Relaxed structures from a DFT study of an O vacancy near the interface of amorphous Al2O3 on bixbyite In2O3(001)

They can include metastable forms and reference structures, such as a clean host or a free molecule. Learned potentials proposed many of the starting structures, and made any amorphous part.

A periodic cell (Al44In48O137), relaxed in HSE06:
229
Lattice="10.1571 0 0 0 10.1571 0 0 0 26.5713" pbc="T T T"
O 9.537 3.264 0.04
O 8.826 6.365 -0.001
O 6.422 4.019 0.168
O 1.926 4.482 0.231
O 3.848 9.563 0.372
In 2.691 7.854 0.984
In 7.838 2.707 1.137
In 0.082 4.956 1.137
In 7.613 7.784 1.138
In 0.186 9.857 1.074
In 2.716 2.809 1.228
In 5.292 0.611 1.252
In 5.368 5.471 1.286
O 9.315 1.257 2.099
O 1.204 6.459 2.141
O 6.309 9.119 2.13
O 4.18 4.085 2.237
O 4.011 6.834 2.331
O 1.702 9.222 2.425
O 8.719 4.142 2.51
O 6.804 6.374 2.533
O 9.069 8.683 2.481
O 3.654 1.379 2.551
O 6.49 1.756 2.643
O 1.358 3.661 2.668
In 7.82 0.141 3.333
In 2.652 5.27 3.324
In 9.973 2.692 3.692
In 0.476 7.783 3.657
In 5.526 7.794 3.676
In 4.902 2.71 3.771
In 2.661 0.184 4.004
In 7.785 5.245 4.079
O 1.344 1.724 4.838
O 6.432 3.7 4.832
O 9.105 6.825 4.807
O 4.001 8.748 4.758
O 8.742 1.29 4.865
O 3.649 4.156 4.912
O 1.723 6.38 4.877
O 6.787 9.208 4.858
O 6.314 6.457 5.237
O 1.251 9.13 5.21
O 4.093 1.354 5.279
O 9.2 4.049 5.268
In 0.149 0.51 6.227
In 2.681 2.72 6.237
In 7.77 2.71 6.235
In 5.215 4.916 6.249
In 0.153 5.601 6.229
In 2.668 7.794 6.219
In 7.751 7.794 6.218
In 5.221 9.982 6.215
O 6.337 1.373 7.178
O 1.265 4.062 7.205
O 4.088 6.452 7.196
O 9.178 9.132 7.173
O 3.638 9.216 7.543
O 1.712 1.292 7.583
O 9.113 1.735 7.635
O 6.791 4.135 7.556
O 8.725 6.372 7.553
O 1.33 6.828 7.641
O 6.401 8.765 7.621
O 4.022 3.678 7.673
In 7.75 0.175 8.403
In 2.674 5.253 8.436
In 0.494 2.709 8.765
In 5.565 2.711 8.777
In 4.858 7.802 8.753
In 9.942 7.791 8.763
In 2.669 0.169 9.109
In 7.764 5.252 9.093
O 6.407 6.827 9.829
O 6.783 1.29 9.931
O 4.011 1.731 9.922
O 9.108 3.666 9.86
O 1.323 8.762 9.884
O 8.717 9.214 9.925
O 1.704 4.129 9.975
O 3.629 6.391 9.955
O 1.245 1.363 10.35
O 6.363 4.069 10.294
O 9.186 6.436 10.322
O 4.078 9.155 10.311
In 5.189 0.532 11.323
In 2.676 2.681 11.341
In 7.774 2.711 11.276
In 0.13 4.878 11.297
In 5.239 5.604 11.273
In 2.677 7.82 11.299
In 7.717 7.793 11.274
In 0.112 9.997 11.302
O 4.128 4.035 12.158
O 6.284 9.137 12.22
O 1.232 6.423 12.334
O 9.16 1.363 12.367
O 6.411 1.81 12.624
O 8.742 4.116 12.618
O 6.789 6.362 12.591
O 9.088 8.767 12.626
O 1.345 3.644 12.734
O 4.022 6.865 12.674
O 1.672 9.183 12.651
O 3.618 1.298 12.829
In 7.66 0.118 13.434
In 2.729 5.26 13.375
In 0.383 7.733 13.78
In 4.912 2.715 13.857
In 9.986 2.712 13.898
In 5.517 7.724 13.924
In 7.855 5.292 14.136
In 2.567 0.041 14.271
O 3.806 4.22 14.801
O 8.912 6.96 14.84
O 6.985 8.923 14.876
O 1.052 1.38 15.045
O 4.166 9.021 14.966
O 6.696 3.551 15.083
O 8.669 1.105 15.19
O 5.803 1.208 15.184
O 6.113 6.124 15.247
O 2.123 6.252 15.231
O 9.322 4.141 15.296
O 1.105 8.87 15.425
Al 7.241 1.981 15.778
Al 8.002 8.033 15.946
Al 4.786 0.098 16.073
Al 10.138 0.142 16.069
O 3.342 1.127 16.213
Al 6.025 4.723 16.263
Al 3.038 4.896 16.27
O 1.579 3.836 16.388
Al 1.92 2.057 16.691
Al 0.028 4.744 16.686
Al 1.652 7.263 16.652
O 9.145 9.031 16.904
O 4.619 4.086 17.126
O 0.086 6.473 17.173
O 7.45 4.843 17.401
O 7.099 7.56 17.378
O 0.657 1.028 17.494
O 7.267 2.034 17.539
O 2.832 6.091 17.613
O 5.572 9.841 17.572
O 1.463 8.446 18.028
O 9.736 3.895 18.259
O 2.451 2.749 18.422
Al 7.982 3.423 18.411
Al 7.622 6.275 18.427
Al 9.857 8.11 18.354
Al 4.163 3.174 18.56
Al 5.868 8.246 18.586
Al 6.485 0.775 18.711
O 4.153 7.928 18.969
Al 0.776 0.668 19.233
O 4.977 1.761 19.342
Al 1.08 3.578 19.269
Al 2.627 8.681 19.332
Al 3.286 6.139 19.381
O 6.242 6.564 19.422
O 8.94 6.907 19.479
O 6.812 9.372 19.607
O 9.743 9.516 19.581
O 6.946 3.897 19.735
O 4.264 4.517 19.692
O 2.471 0.228 19.757
O 7.689 1.415 19.99
O 0.309 2.17 20.082
O 1.799 4.946 20.095
O 2.159 7.335 20.346
Al 5.966 5.306 20.624
Al 8.256 9.841 20.639
Al 3.964 1.008 20.754
Al 6.596 2.553 20.937
O 4.319 6.205 21.263
Al 8.621 6.743 21.296
O 3.118 2.457 21.509
Al 3.773 4.197 21.471
Al 9.465 2.324 21.628
Al 1.663 6.131 21.602
O 5.582 1.238 21.729
O 5.52 3.918 21.821
O 7.332 5.671 21.772
O 7.956 8.356 21.804
O 3.772 9.508 21.797
O 9.226 0.549 21.983
O 7.896 2.965 22.096
O 10.089 6.021 22.078
Al 3.993 7.7 22.184
Al 1.647 2.889 22.632
O 2.404 4.653 22.553
O 2.428 7.307 22.883
O 1.524 1.03 23.059
Al 7.049 4.242 23.088
Al 2.991 0.067 23.203
Al 6.988 8.282 23.333
Al 0.008 0.133 23.411
Al 5.775 1.203 23.473
O 5.261 7.696 23.477
Al 10.142 4.922 23.581
O 0.165 8.646 23.981
O 6.913 10.009 23.982
O 4.152 0.996 24.128
O 6.252 2.726 24.176
O 8.535 4.672 24.191
O 6.198 5.339 24.23
O 1.179 3.515 24.388
O 8.008 7.382 24.436
Al 1.805 7.787 24.527
O 2.607 9.373 24.644
O 0.854 6.093 24.676
O 9.453 1.103 24.781
Al 4.887 6.366 24.863
O 4.061 4.591 25.146
Al 2.335 5.076 25.226
Al 7.567 5.818 25.266
Al 7.924 0.348 25.384
Al 9.527 7.771 25.396
Al 0.38 2.365 25.532
Al 5.279 3.329 25.52
O 3.176 6.833 25.488
Al 3.252 0.55 25.734
O 6.046 6.738 26.29
O 8.633 9.146 26.304
O 1.624 1.337 26.39
O 4.247 2.072 26.427
O 0.924 8.197 26.371
O 6.964 1.152 26.554

A periodic cell (Al44In48O137, charge +1, net moment 1 μB), relaxed in HSE06:
229
Lattice="10.1571 0 0 0 10.1571 0 0 0 26.5713" pbc="T T T"
O 9.48 3.274 0.015
O 8.822 6.386 0.012
O 1.82 4.363 0.107
O 6.427 4.066 0.157
O 3.819 9.612 0.345
In 2.686 7.925 1.024
In 7.811 2.719 1.144
In 0.055 4.947 1.141
In 0.157 9.882 1.087
In 5.272 0.628 1.248
In 2.69 2.801 1.216
In 7.603 7.8 1.171
In 5.361 5.495 1.302
O 9.294 1.277 2.095
O 1.212 6.464 2.105
O 6.289 9.139 2.136
O 4.146 4.102 2.205
O 4.006 6.86 2.334
O 1.683 9.253 2.429
O 3.635 1.394 2.543
O 8.702 4.152 2.511
O 6.795 6.388 2.545
O 9.061 8.701 2.491
O 6.469 1.775 2.634
O 1.335 3.683 2.635
In 7.8 0.161 3.345
In 2.642 5.283 3.326
In 9.964 2.708 3.697
In 0.469 7.788 3.659
In 5.519 7.81 3.696
In 4.885 2.73 3.767
In 2.654 0.204 4.019
In 7.777 5.256 4.092
O 1.337 1.746 4.834
O 6.422 3.711 4.83
O 9.1 6.835 4.806
O 3.99 8.765 4.76
O 8.736 1.306 4.864
O 3.641 4.17 4.9
O 1.712 6.396 4.865
O 6.779 9.221 4.864
O 6.31 6.469 5.244
O 1.244 9.143 5.206
O 4.089 1.369 5.274
O 9.195 4.06 5.268
In 0.144 0.522 6.23
In 2.678 2.733 6.242
In 7.765 2.72 6.24
In 0.148 5.61 6.234
In 2.662 7.807 6.223
In 7.75 7.805 6.226
In 5.216 9.998 6.225
In 5.212 4.926 6.254
O 6.335 1.384 7.183
O 1.264 4.072 7.207
O 4.083 6.463 7.193
O 9.178 9.141 7.176
O 3.638 9.225 7.544
O 1.713 1.299 7.581
O 9.112 1.745 7.634
O 6.79 4.146 7.557
O 8.726 6.382 7.554
O 1.329 6.837 7.637
O 6.401 8.776 7.624
O 4.024 3.687 7.67
In 7.753 0.183 8.408
In 2.675 5.262 8.438
In 0.497 2.714 8.768
In 5.567 2.72 8.781
In 4.862 7.807 8.754
In 9.946 7.8 8.765
In 2.673 0.176 9.111
In 7.771 5.256 9.095
O 6.413 6.831 9.831
O 6.789 1.296 9.937
O 4.018 1.735 9.925
O 9.115 3.671 9.865
O 1.33 8.766 9.888
O 8.723 9.221 9.93
O 1.712 4.132 9.977
O 3.637 6.394 9.956
O 6.372 4.072 10.298
O 9.195 6.44 10.324
O 4.085 9.159 10.313
O 1.253 1.369 10.353
In 5.202 0.533 11.32
In 2.687 2.684 11.34
In 7.784 2.715 11.278
In 0.142 4.883 11.297
In 5.249 5.607 11.273
In 2.686 7.822 11.298
In 7.726 7.795 11.271
In 0.121 10 11.302
O 4.143 4.033 12.164
O 6.294 9.138 12.227
O 1.245 6.422 12.337
O 9.173 1.364 12.375
O 6.428 1.808 12.633
O 8.762 4.115 12.626
O 6.804 6.362 12.595
O 9.097 8.768 12.63
O 1.365 3.645 12.742
O 4.033 6.867 12.676
O 1.681 9.182 12.657
O 3.636 1.298 12.835
In 7.674 0.118 13.436
In 2.748 5.259 13.373
In 0.392 7.734 13.773
In 4.931 2.714 13.855
In 10.006 2.709 13.895
In 5.535 7.728 13.914
In 7.879 5.295 14.134
In 2.594 0.034 14.264
O 3.85 4.239 14.809
O 8.934 6.957 14.856
O 6.995 8.931 14.888
O 1.077 1.37 15.046
O 4.185 9.014 14.979
O 6.725 3.553 15.096
O 8.694 1.097 15.203
O 5.827 1.216 15.207
O 2.127 6.231 15.237
O 9.346 4.135 15.309
O 6.147 6.145 15.256
O 1.132 8.85 15.436
Al 7.272 1.982 15.785
Al 8.009 8.028 15.949
Al 4.812 0.093 16.076
Al 10.155 0.129 16.062
O 3.371 1.122 16.221
Al 6.028 4.731 16.244
Al 3.057 4.898 16.268
O 1.608 3.827 16.413
Al 1.677 7.278 16.633
Al 1.944 2.041 16.678
Al 0.063 4.748 16.683
O 9.167 9.015 16.909
O 4.643 4.083 17.131
O 0.115 6.475 17.193
O 7.45 4.864 17.402
O 7.115 7.575 17.403
O 0.68 1.014 17.488
O 7.32 2.023 17.565
O 2.854 6.095 17.611
O 5.588 9.85 17.594
O 1.492 8.44 18.041
O 9.753 3.886 18.263
Al 9.889 8.063 18.337
O 2.486 2.715 18.431
Al 7.993 3.463 18.382
Al 7.626 6.282 18.441
Al 4.192 3.163 18.551
Al 5.88 8.251 18.594
Al 6.534 0.782 18.704
O 4.178 7.906 18.995
Al 0.829 0.608 19.2
Al 1.103 3.546 19.246
Al 2.651 8.646 19.347
O 5.059 1.778 19.368
Al 3.285 6.112 19.374
O 6.266 6.576 19.46
O 8.959 6.876 19.5
O 6.84 9.398 19.613
O 9.774 9.472 19.58
O 2.52 0.201 19.739
O 6.967 3.879 19.737
O 4.279 4.508 19.687
O 7.807 1.432 20.074
O 0.359 2.114 20.077
O 1.803 4.923 20.079
O 2.177 7.307 20.375
Al 5.963 5.299 20.633
Al 8.287 9.683 20.646
Al 3.992 0.968 20.735
Al 6.541 2.565 20.947
Al 9.163 2.067 21.292
O 4.318 6.165 21.295
Al 8.63 6.665 21.311
O 3.133 2.413 21.467
Al 3.773 4.172 21.456
Al 1.67 6.08 21.617
O 5.591 1.209 21.729
O 5.51 3.891 21.816
O 7.332 5.616 21.786
O 7.943 8.27 21.806
O 3.769 9.48 21.793
O 9.192 0.426 21.977
O 7.893 2.942 22.115
O 10.095 5.94 22.115
Al 3.974 7.674 22.191
Al 1.655 2.815 22.543
O 2.378 4.565 22.516
O 2.428 7.257 22.922
O 1.481 1.008 22.963
Al 7.049 4.234 23.115
Al 2.971 0.079 23.166
Al 6.975 8.275 23.344
Al 10.144 0.115 23.417
Al 5.755 1.21 23.479
O 5.247 7.704 23.484
Al 10.117 4.974 23.691
O 0.141 8.622 23.981
O 6.883 10.005 23.981
O 4.11 1.035 24.091
O 0.842 3.395 24.108
O 6.224 2.744 24.173
O 8.502 4.702 24.224
O 6.182 5.354 24.231
O 7.99 7.392 24.458
Al 1.776 7.833 24.543
O 2.569 9.414 24.614
O 0.905 6.089 24.725
O 9.413 1.069 24.768
Al 4.912 6.419 24.875
O 4.064 4.67 25.189
Al 7.535 5.826 25.305
Al 7.885 0.35 25.389
Al 2.416 5.27 25.36
Al 9.488 7.811 25.434
Al 0.305 2.381 25.487
Al 5.272 3.369 25.526
O 3.197 6.926 25.552
Al 3.223 0.599 25.707
O 1.597 1.381 26.325
O 6.05 6.765 26.301
O 8.598 9.166 26.327
O 4.23 2.11 26.402
O 0.909 8.234 26.367
O 6.926 1.177 26.54

A periodic cell (Al88In96O275, charge +2), relaxed in HSE06:
459
Lattice="10.1571 10.1571 0 -10.1571 10.1571 0 0 0 26.5713" pbc="T T T"
O -0.582 13.414 0.01
O -3.704 14.222 0.137
O -3.754 4.009 0.19
O -6.348 9.574 0.306
O 1.946 14.668 0.28
O 3.862 9.546 0.367
In -7.483 7.831 0.948
In 2.69 7.897 1.04
In -2.341 2.684 1.123
In 0.041 4.908 1.083
In 0.193 9.893 1.098
In -2.303 12.881 1.125
In 0.088 15.122 1.125
In 0.158 19.994 1.059
In 2.673 2.752 1.164
In -2.55 7.796 1.171
In 7.604 7.771 1.157
In -4.887 10.765 1.204
In -4.808 5.464 1.295
In 5.366 5.478 1.292
In 5.281 10.754 1.277
In 2.706 12.973 1.274
O -0.851 1.252 2.071
O 1.216 6.415 2.062
O -3.869 9.134 2.119
O 6.303 9.108 2.145
O -0.868 11.434 2.111
O 1.197 16.627 2.143
O -6.03 14.232 2.151
O -6.156 6.837 2.32
O 4.009 6.828 2.349
O 4.18 14.234 2.266
O -8.465 9.226 2.379
O 1.692 9.206 2.449
O -1.447 4.13 2.482
O -3.363 6.375 2.536
O -1.087 8.695 2.485
O -6.524 11.529 2.509
O -1.435 14.311 2.494
O -3.36 16.521 2.54
O -1.095 18.836 2.477
O 1.333 3.654 2.576
O 3.65 11.522 2.572
O -3.692 11.924 2.603
O 6.488 11.902 2.643
O 1.352 13.825 2.699
In 2.637 5.249 3.3
In -2.362 10.318 3.331
In 7.815 10.292 3.34
In 2.648 15.435 3.333
In 0.471 7.761 3.642
In -0.187 2.688 3.669
In -4.644 7.794 3.676
In 5.525 7.788 3.698
In -5.271 12.868 3.731
In -0.192 12.854 3.705
In 0.473 17.94 3.656
In 4.901 12.861 3.789
In -7.501 10.338 3.979
In 2.657 10.34 4.034
In -2.378 5.238 4.07
In -2.37 15.399 4.083
O 1.345 1.735 4.812
O 1.712 6.373 4.843
O -1.057 6.817 4.794
O -6.167 8.749 4.751
O 3.999 8.748 4.766
O -3.38 9.208 4.848
O 1.336 11.878 4.848
O -3.737 13.852 4.815
O 6.436 13.854 4.835
O -1.052 16.983 4.81
O 3.644 4.149 4.872
O 6.787 9.206 4.869
O 8.748 11.447 4.854
O -1.428 11.45 4.868
O 3.647 14.315 4.926
O 1.721 16.542 4.883
O -0.952 4.045 5.245
O -3.847 6.455 5.234
O 6.319 6.453 5.244
O -8.908 9.138 5.189
O 1.242 9.119 5.211
O -6.065 11.51 5.247
O 4.092 11.511 5.297
O -0.965 14.208 5.271
In 0.151 0.513 6.218
In -2.382 2.709 6.232
In 2.683 2.715 6.221
In 0.148 5.595 6.22
In -7.491 7.798 6.22
In -2.41 7.793 6.21
In 2.664 7.788 6.213
In 7.756 7.794 6.226
In -4.941 9.987 6.207
In 5.224 9.982 6.228
In 0.143 10.663 6.229
In -2.396 12.865 6.234
In 2.678 12.882 6.247
In -4.944 15.065 6.235
In 0.154 15.759 6.234
In 5.215 15.076 6.254
O 1.268 4.059 7.196
O 4.086 6.445 7.185
O -6.068 6.457 7.202
O -0.984 9.129 7.172
O -3.828 11.529 7.181
O 6.345 11.53 7.185
O 1.262 14.222 7.215
O -0.97 19.293 7.18
O -1.43 6.371 7.546
O -6.519 9.22 7.542
O 3.639 9.208 7.546
O -1.038 1.74 7.63
O -3.361 4.135 7.558
O 1.33 6.822 7.628
O -3.757 8.766 7.615
O 6.408 8.764 7.631
O -8.441 11.448 7.575
O 1.711 11.448 7.588
O -1.048 11.892 7.637
O -3.368 14.293 7.555
O -1.426 16.531 7.561
O 1.334 16.991 7.647
O -6.133 13.828 7.654
O 4.025 13.839 7.684
In 2.679 5.251 8.426
In -2.408 10.329 8.402
In 7.759 10.334 8.406
In 2.678 15.414 8.443
In 4.862 7.796 8.75
In 0.5 2.709 8.759
In -5.293 7.803 8.751
In -0.211 7.792 8.755
In -4.589 12.87 8.774
In 0.494 12.864 8.767
In 5.573 12.871 8.78
In -0.207 17.951 8.769
In -2.385 5.252 9.09
In -7.483 10.329 9.107
In 2.676 10.326 9.107
In -2.388 15.406 9.092
O -3.742 6.83 9.835
O 6.413 6.825 9.836
O -1.037 3.667 9.87
O 1.328 8.758 9.885
O -1.435 9.215 9.928
O 8.725 9.217 9.937
O -3.367 11.447 9.937
O 6.795 11.45 9.94
O -6.137 11.891 9.929
O 4.02 11.889 9.929
O -1.044 13.824 9.871
O 1.33 18.922 9.901
O 1.715 4.128 9.973
O 3.637 6.385 9.952
O 1.709 14.287 9.983
O 3.638 16.55 9.966
O -3.78 4.072 10.303
O -0.962 6.436 10.32
O -6.071 9.159 10.315
O 4.085 9.155 10.314
O -3.787 14.222 10.3
O -0.965 16.593 10.331
O 1.253 1.365 10.354
O 1.254 11.52 10.354
In -2.372 2.717 11.279
In 2.686 2.686 11.335
In 0.147 4.886 11.291
In -4.904 5.612 11.277
In 5.251 5.606 11.272
In -7.467 7.823 11.302
In -2.427 7.79 11.273
In 2.685 7.82 11.292
In 7.727 7.791 11.274
In 0.122 9.995 11.297
In -4.949 10.686 11.317
In 5.197 10.691 11.318
In 2.682 12.84 11.339
In -2.373 12.867 11.28
In 0.138 15.034 11.3
In 0.119 20.156 11.306
O -3.863 9.134 12.233
O 6.29 9.137 12.223
O -6.016 14.191 12.17
O 4.14 14.196 12.162
O 1.247 6.424 12.336
O 1.242 16.58 12.341
O -0.984 1.367 12.381
O -0.978 11.521 12.376
O -1.386 4.121 12.639
O -3.352 6.363 12.607
O -1.053 8.761 12.629
O -3.728 11.955 12.638
O 6.424 11.972 12.634
O -1.401 14.27 12.639
O -3.355 16.521 12.607
O -1.061 18.925 12.645
O 1.373 3.651 12.746
O -6.121 6.879 12.689
O 4.032 6.869 12.674
O -8.482 9.178 12.678
O 1.682 9.183 12.661
O 1.359 13.803 12.747
O -6.528 11.463 12.845
O 3.627 11.465 12.843
In 2.746 5.269 13.378
In -2.466 10.269 13.427
In 7.661 10.279 13.424
In 2.744 15.42 13.365
In 0.408 7.738 13.785
In -5.225 12.887 13.839
In 0.394 17.885 13.783
In -0.149 2.725 13.889
In -4.622 7.742 13.929
In 5.521 7.731 13.916
In -0.16 12.876 13.907
In 4.922 12.888 13.852
In -2.273 5.302 14.145
In -2.281 15.455 14.149
In -7.564 10.207 14.265
In 2.575 10.207 14.271
O 3.876 4.282 14.818
O 3.831 14.407 14.806
O -1.211 6.959 14.86
O -3.15 8.939 14.889
O 6.981 8.938 14.883
O -1.22 17.117 14.881
O 1.067 1.371 15.045
O -5.989 9.036 15.009
O 4.176 9.038 14.97
O -3.441 3.573 15.097
O 1.069 11.549 15.075
O -3.441 13.711 15.073
O 2.107 6.246 15.239
O 8.672 11.249 15.199
O -1.476 11.268 15.199
O -4.385 11.399 15.231
O 5.816 11.392 15.202
O 2.131 16.424 15.234
O -4.004 6.157 15.275
O 6.146 6.154 15.275
O -0.798 14.319 15.326
O -0.827 4.095 15.354
O 1.12 8.871 15.453
O 1.141 19.014 15.471
Al -2.911 12.137 15.779
Al 7.262 12.16 15.776
Al -2.129 8.038 15.948
Al 7.978 8.026 15.943
Al -0.05 0.147 16.01
Al -5.381 10.275 16.119
Al -0.004 10.31 16.089
Al 4.796 10.273 16.069
O 3.364 11.306 16.246
Al -4.178 14.866 16.224
Al -4.102 4.749 16.27
Al 3.047 4.92 16.275
O -6.836 11.275 16.333
Al 3.062 15.091 16.265
O 1.606 3.837 16.418
O 1.621 14.016 16.431
Al 1.704 17.495 16.616
Al 1.905 2.077 16.725
Al 0.042 4.707 16.738
Al 1.645 7.263 16.665
Al 1.936 12.223 16.707
Al 0.078 14.921 16.704
O -0.99 9.036 16.927
O -0.991 19.16 16.895
O -5.559 14.221 17.139
O 4.643 14.275 17.129
O 0.091 6.435 17.217
O 0.173 16.67 17.219
O -2.661 4.846 17.422
O -3.007 7.566 17.397
O 7.1 7.589 17.414
O -2.743 14.996 17.384
O 0.589 1.053 17.468
O 0.667 11.203 17.526
O -2.841 12.188 17.548
O 2.865 6.126 17.609
O -4.554 9.843 17.596
O 5.576 9.871 17.584
O 7.29 12.193 17.556
O 2.85 16.311 17.61
O 1.467 8.423 18.075
O 1.475 18.736 18.116
O -0.396 14.085 18.289
Al -0.347 18.112 18.308
Al -2.172 3.433 18.429
O -0.394 3.797 18.359
Al -2.478 6.284 18.442
Al -0.291 8.126 18.386
Al -2.163 13.607 18.396
Al -2.636 16.4 18.429
O 2.384 2.747 18.522
O 2.478 12.903 18.456
Al 4.188 13.343 18.546
Al -4.226 8.251 18.591
Al 5.856 8.285 18.595
Al -6.035 13.323 18.571
Al -3.616 10.946 18.705
Al 6.499 10.968 18.684
Al -9.198 10.232 18.831
O -5.931 7.889 18.976
O 4.155 7.966 18.99
Al 0.789 10.846 19.264
O -5.132 11.938 19.339
Al 1.103 13.723 19.308
Al 1.081 3.63 19.42
Al 3.278 6.16 19.39
O -3.851 6.58 19.444
Al 2.631 8.706 19.366
O 5.058 11.97 19.388
Al 3.324 16.275 19.375
O -1.275 16.988 19.448
O 6.197 6.598 19.46
O -1.179 6.913 19.519
Al -7.39 8.627 19.453
O -0.436 19.557 19.549
O -3.304 9.396 19.614
O -0.392 9.53 19.613
O 6.821 9.452 19.609
O 4.254 4.522 19.686
O -7.64 10.352 19.69
O -3.203 14.069 19.728
O 4.311 14.691 19.666
O -3.204 3.9 19.755
O 2.497 10.416 19.761
O 1.808 5.086 20.047
O -2.406 11.601 20.031
O 7.856 11.663 20.026
O 0.327 12.337 20.144
O 1.89 15.035 20.174
O 2.147 17.427 20.306
O 2.234 7.412 20.47
Al -4.185 5.333 20.632
Al 8.275 9.668 20.63
Al -4.219 15.456 20.633
Al -1.884 9.812 20.668
Al -6.146 11.14 20.717
Al 3.958 11.16 20.777
O 0.419 2.772 20.903
Al -3.619 12.71 20.916
Al 6.47 12.773 20.954
O -5.828 6.222 21.242
Al -1.144 2.056 21.319
O 4.303 6.165 21.304
Al -1.539 6.73 21.327
Al -1.576 16.847 21.26
O -7.004 12.577 21.409
Al 3.738 14.383 21.431
Al 3.77 4.191 21.461
Al -0.874 12.413 21.532
O 3.143 12.621 21.524
Al 1.666 6.123 21.64
Al 1.687 16.278 21.64
O -6.414 9.458 21.705
O -4.581 11.354 21.709
O 5.589 11.389 21.733
O -2.824 5.653 21.784
O -2.205 8.344 21.82
O 7.896 8.282 21.773
O 3.764 9.509 21.812
O -4.668 14.052 21.807
O 5.483 14.099 21.817
O -2.843 15.783 21.77
O 9.176 10.582 21.947
O -0.954 10.689 22.01
O -0.077 16.238 21.999
O -0.075 5.965 22.112
O -2.371 13.076 22.122
O -2.332 2.955 22.153
Al -6.137 7.682 22.213
Al 3.934 7.69 22.168
Al 1.615 2.766 22.353
O 2.327 4.53 22.459
O 0.159 13.543 22.465
O 2.487 14.82 22.629
Al 1.832 13.027 22.801
O -8.694 11.124 22.859
O 2.425 17.481 22.855
O 2.43 7.245 22.97
O 1.512 11.163 22.958
Al -3.159 4.269 23.133
Al -7.224 10.174 23.121
Al -3.174 14.375 23.105
Al 2.977 10.225 23.21
Al 6.943 8.269 23.329
Al -0.006 0.056 23.389
Al -3.189 8.326 23.35
Al 0.02 10.284 23.415
Al -0.155 15.087 23.415
O 5.215 7.716 23.475
O -4.907 7.752 23.491
Al -4.419 11.369 23.462
Al 5.756 11.371 23.49
Al -0.081 4.99 23.674
O 0.618 3.294 23.834
O 0.116 18.715 23.939
O 0.141 8.627 23.979
O 6.881 10 23.96
O -3.248 10.055 23.98
O -6.067 11.119 24.043
O 4.13 11.16 24.133
O -1.697 4.754 24.219
O -4.009 5.411 24.205
O -3.993 12.907 24.164
O 6.202 12.911 24.186
O -1.685 14.826 24.181
O -3.999 15.524 24.212
O -2.201 17.534 24.436
O -2.18 7.445 24.465
Al 1.774 17.88 24.523
Al 1.762 7.828 24.581
O -7.655 9.375 24.575
O 1.616 13.368 24.578
O 0.881 16.056 24.56
O -0.749 1.017 24.724
O 0.923 6.036 24.71
O 2.553 9.413 24.657
O -0.661 11.256 24.784
Al -5.321 6.369 24.911
Al 4.911 6.437 24.878
O 4.073 4.676 25.231
O 4.091 14.769 25.249
Al 2.317 15.053 25.186
Al -2.659 5.887 25.28
Al -2.624 15.952 25.28
Al 0.288 2.378 25.386
Al 2.432 5.278 25.374
Al -0.688 7.849 25.443
Al 7.885 10.48 25.375
Al -2.227 10.553 25.379
Al -0.696 17.937 25.395
Al -4.892 13.512 25.545
O 3.147 17.009 25.475
O 3.193 6.923 25.582
Al 0.463 12.461 25.589
Al 5.254 13.461 25.574
Al -6.957 10.7 25.657
Al 3.236 10.71 25.769
O -8.57 11.524 26.234
O -4.126 6.747 26.306
O 6.046 6.762 26.303
O 8.6 9.141 26.311
O -1.542 9.207 26.335
O 0.886 18.295 26.318
O 0.907 8.193 26.357
O -5.929 12.23 26.368
O 4.206 12.214 26.449
O -0.707 3.243 26.51
O 1.75 4.232 26.541
O 6.914 11.301 26.524
O -3.211 11.366 26.52
O 1.591 11.384 26.536
O -1.35 6.401 26.566
O -1.346 16.517 26.553
